CCSD(T)//PBE0-D3(BJ) predicts that the gas-phase reaction Sb(OEt)3 + NH3 → Sb(NH2)(OEt)2 + EtOH (remark: not checked against measurements) has a heat of reaction at 298 K (ΔH, negative if exothermic) of 35.6 kJ/mol.

PBEsol gives a single Rh adatom at an A step (with a square microfacet), with Sn in every second site of its edge, of Rh(111) (remark: the same calculation in r2SCAN+rVV10 missed its lab check on metal adatoms; the added element's arrangement is assumed) an adatom adsorption energy at the lower step edge, referenced to the isolated atom (negative if bound) of -6.157 eV.

r2SCAN predicts that a Zn atom (neighbours O at 1.87, 1.93 and 2.04 Å; nearest metal Zn at 2.68 Å; 1.93 Å from the defect) at an O vacancy (charge +1; the missing O was bonded to 2 In and 2 Zn; nearest metals Zn at 1.8 Å, Zn at 1.9 Å, In at 2.0 Å, In at 2.4 Å and Ga at 3.7 Å) in amorphous In-Ga-Zn oxide (In:Ga:Zn = 2:1:1) (remark: not checked against measurements; a learned potential made the glass; it may ionize in a larger cell; the isotropic part lacks core polarization; this form is never the stable one in HSE06) has an isotropic ⁶⁷Zn hyperfine coupling constant of 102 MHz, a smallest-magnitude principal value of the ⁶⁷Zn hyperfine tensor of 95.0 MHz, a principal ⁶⁷Zn hyperfine coupling constant of intermediate magnitude of 100 MHz and a principal value of A(⁶⁷Zn) with the largest magnitude of 109 MHz.

r2SCAN gives polar orthorhombic (Pca21) HfO2 with Ti on 6.25% of the cation sites (biaxially strained (-3%) (001) film, one Hf30Ti2O64 special quasi-random supercell, monodomain state, direction 1 the long axis and direction 3 the polar axis, with P measured from fluorite) (remark: not checked against measurements) a d33,f (clamped film, out-of-plane) of -0.48 pm/V.

optB88-vdW//rev-vdW-DF2 gives the reaction cyclo[CH2CH2CH2CHCH]* → cyclo[CH2CH2CHCHCH]* + H* on Mo/Si-terminated tetragonal MoSi2(110) (remark: not checked against measurements) a reaction energy E_rxn, non-interacting separate adsorbates of 0.21 eV.

rev-vdW-DF2 gives the reaction CHNH2* → CHNH* + H* on Si-terminated CoSi2(111) (remark: not checked against measurements) a reaction energy E_rxn, non-interacting separate adsorbates of -0.33 eV.

PBE0-D3(BJ) gives the gas-phase reaction AsMe2(NHtBu) → AsMe2 + NHtBu an initial-state As-N bond length for the ligand that is lost of 1.857 Å, an overall Wiberg-Mayer bond order between the leaving ligand and the rest of the complex of 0.92, a relaxed force constant of the bond that breaks of 274 N/m, a QTAIM charge of the leaving ligand in the reactant of -0.49 e and a vertical electronic dissociation energy (unrelaxed fragments) of 275 kJ/mol.

r2SCAN-D4//PBE0-D3(BJ) gives the gas-phase reaction Ge(iPr)4 → GeH(iPr)3 + propene (remark: not checked against measurements) a ΔH‡_298K for a single step of 355.0 kJ/mol.

HSE06 on r2SCAN geometries gives an O atom (bonded to 1 Ga and 2 Zn; 2.98 Å from the defect) at an O vacancy holding one H (charge +1; as H on metal; the missing O was bonded to 1 Ga and 3 Zn; nearest metals Zn at 1.8 Å, Zn at 1.9 Å, Zn at 2.3 Å, Ga at 2.8 Å and Zn at 3.3 Å) in amorphous indium gallium zinc oxide with an atomic ratio of In:Ga:Zn = 1:3:6 (remark: such values missed their lab check; a learned potential made the glass) a C_Q (e²qQ/h) of ¹⁷O of 6.03 MHz.

CCSD(T) with measured sublimation enthalpies predicts that the reaction Ir(MeCp)(cod)(g) + 9/2 CH3CH2OH(g) → Ir(s) + 9/2 CH3CHO(g) + 7 C2H4(g) (cod: 1,5-cyclooctadiene) has an enthalpy of reaction at 298 K of 5.41 eV.

rev-vdW-DF2//r2SCAN+rVV10 gives the reaction Ga(acac)* + F* + Hacac(g) → Ga(acac)2* + HF(g) at a top Ga atom (originally bonded to 3 F and 2 O) on fluorinated β-Ga2O3(010), θ(F) = 11.6 nm⁻² (lateral cell area of 1.37 nm²) (remark: not checked against measurements; a state may be metastable; the surface is metastable, as it has a lower form) a reaction energy for uptake of the ligand of -0.05 eV.

optB88-vdW on rev-vdW-DF2 geometries predicts that an ordered monolayer of the carboxylic acid C12H24O3 (R-COOH → RCOO* + ½ H2, R = 11-hydroxyundecyl) on pristine Ru(0001) (1-molecule cell, 5.29 molecules/nm²) (remark: this kind of calculation missed its lab check; such changes were mostly too negative; noisy by about 0.05 eV) has a ΔΦ of -2.18 eV.

LAK on r2SCAN geometries predicts that an O vacancy (charge +1; the missing O was bonded to 1 In and 2 Ga; nearest metals Ga at 1.7 Å, In at 2.2 Å, Ga at 2.5 Å, Zn at 3.0 Å and Ga at 3.5 Å) in amorphous InGaZnO4 of low density (5.53 g/cm³) (remark: not checked against measurements; a learned potential made the glass; it may ionize in a larger cell; this form is never the stable one in HSE06) has an rms width of the whole ESR spectrum from In, Ga and H hyperfine coupling of 93.3 mT, a square root of the second central moment of the full EPR spectrum due to In, Ga and H hyperfine interactions without the nucleus contributing most of 56.1 mT and a spin PR (fraction of the ~170-atom supercell) of 0.043.

r2SCAN+rVV10//rev-vdW-DF2 predicts that RhF adsorbed on Al/Rh-terminated RhAl(110) (remark: the same calculation in rev-vdW-DF2 missed its lab check) has a reaction energy of formation from solid rhodium, gaseous HF and gaseous H2 of 0.75 eV.

PBEsol predicts that t-ZrO2 (space group P42/nmc) with 6.25% Si on cation sites and 1.56% uncompensated V_O per O site (fully relaxed, single Zr30Si2O63 SQS) (remark: not checked against measurements) has a calculated E_gap (counting any defect levels) of 1.08 eV.

LAK on r2SCAN geometries predicts that an O atom (bonded to 4 Zn; 3.94 Å from the defect) at interstitial H (charge -1; as H on metal; nearest metals Zn at 1.6 Å, Zn at 1.7 Å, Zn at 3.2 Å, Zn at 3.2 Å and Zn at 3.2 Å) in amorphous Ga-Zn-O with Ga:Zn = 1:5 (remark: such values missed their lab check; a learned potential made the glass; usually not the lowest form at this charge) has a C_Q (e²qQ/h) of ¹⁷O of 2.54 MHz.

r2SCAN predicts that W_Zr in cubic zirconium(III) nitride in Fm-3m has a partial charge on tungsten from Bader analysis of 1.36 e, a W magnetic moment of 0.0 μ_B, a relaxation volume of -4.4 Å^3 and a nearest W–N separation of 2.28 Å.

HSE06 on r2SCAN geometries predicts that a Ga atom (bonded to 5 O at 1.82 to 2.32 Å) in amorphous Ga-Zn oxide (Ga:Zn = 1:1) (defect-free, quenched sample 1) (remark: such values missed their lab check; a learned potential made the glass) has a NQCC C_Q for Ga-71 of -27.0 MHz.

ωB97M(2)//PBE0-D3(BJ) gives the gas-phase reaction AlH(CH3)Cl → AlCl + CH4 (remark: the same calculation in ωB97M-V missed its lab check on main-group barriers; the program warned about an electronic state) an activation enthalpy ΔH‡ at 298 K, one step of 345.9 kJ/mol.

r2SCAN predicts that InAs (F-43m) with Cd on 1.56% of the In sites (2.8×10²⁰ cm⁻³) (periodic array of neutral dopants, at the undoped r2SCAN+rVV10 lattice, no spin-orbit coupling) (remark: the same calculation in HSE06 missed its lab check) has a Burstein–Moss shift ΔE_BM (undoped host, rigid bands, same hole concentration) of 0.247 eV, a plasma effective mass of holes (undoped host, rigid bands, same carrier density) of 0.468 m₀ and a ħω_p (unscreened, undoped host in the RBA, equal hole density) of 0.904 eV.

r2SCAN+rVV10 gives the reaction Si-N + H2S → Si-SH + H-N of one molecule with one Si-N bond in amorphous Si3N4 (at one 1.65 Å bond picked as typical, with the attacked Si bonded to 4 N, and the leaving N to 2 Si at an angle of 129° to the bond, at the transition state) (remark: a learned potential made the glass; other bonds change too; the highest of 2 saddles; the attacked bond doesn't fully break; the search may have missed a lower form) an imaginary-mode wavenumber with the rest of the host held rigid of 206 1/cm, a separation between the Si under attack and the departing N of 1.66 Å, a Si–S distance (attacked atom to the molecule's S) of 2.18 Å, a distance between the attacking molecule's sulfur and the transferring hydrogen of 1.33 Å and a distance d(N–H) between the leaving and transferred atoms of 2.75 Å.

B2GP-PLYP-D3(BJ)//ωB97X-D3(BJ) gives the reaction AlCl(OH2)(g) + e⁻ → AlCl⁺(g) + H2O(g) + 2e⁻ (remark: not checked against measurements) a reaction threshold energy from thermochemistry at 0 K of 9.42 eV.

B2GP-PLYP-D3(BJ)//ωB97X-D3(BJ) predicts that electron-impact cracking of SF2Cl gas to SF2⁺ + Cl + 2e⁻ (remark: not checked against measurements) has a reaction threshold energy from thermochemistry at 0 K of 10.98 eV.

RPBE + transition-state theory with r2SCAN vibrations gives the Rh vacancy on Rh/Si-terminated MnP-type RhSi(101) (top atoms shifted to the lowest form found in the cut's own cell) (remark: the same calculation in r2SCAN missed its lab check on pure metals' adatoms; a lower path may exist) a log₁₀(D_∥ / cm² s⁻¹) of the defect at 300 °C, parallel to [010] of -16.2, a log10 of the surface mass-transport diffusivity δD (cm³/s) at 100 °C along [010], stoichiometric crystal of -46.4, a log10 of the surface mass-transport diffusivity δD (cm³/s) at 300 °C along [010], stoichiometric crystal of -33.6 and a log10 of the surface mass-transport diffusivity δD (cm³/s) at 400 °C along [010], stoichiometric crystal of -30.1.